indium gallium aluminum phosphide In2Ga3AlP6 [P3m1, No. 156]
functional: GGA-PBEsol
bulk modulus K: 77 GPa